Computed values

Crystal, Space group, Theory, Remark, Heat of formation [eV atom⁻¹], experimental value
Ca1 N6, "Fddd, no. 70", PET-MAD-S 1.6 (machine-learned potential), -, -0.2, "formation enthalpy = 14 kJ/mol, or 0.0207 eV/atom (orthorhombic)"
Mg1 Sr1 Zn1, "P4/nmm, no. 129", r2SCAN, -, -0.2, -
YAlCO, R-3m, SOGGA, -, -1.6, -
Ca2IrSi, Amm2, PBEsol, -, -0.5, -
Ca1 I1 P1 Sr1, "R3m, no. 160", HSE06, -, -1.6, -
Au1 Hf1 Mg1 Ru1, "F4̄3m, no. 216", PBEsol, -, -0.4, -
Br6 In1 Se1 Tl1, "I4̄, no. 82", AM05, doubtful: it includes the strain energy of another functional's geometry, -0.5, -
Au2GaAlO4, Pnnm, PBEsol, -, -1.6, -
ordered SrS₀.₂₅Se₀.₇₅, "P4/mmm, no. 123", TM, -, -2.2, -
Co1 Ni1 Si3 V1, "I2₁2₁2₁, no. 24", LDA, doubtful: it includes the strain energy of another functional's geometry, -0.5, -
Au1 In2 Sn1, "Pm, no. 6", r2SCAN, -, -0.1, -
Al2 B2 Ga2 P1 Sb5, "C2, no. 5", r2SCAN, -, 0.1, -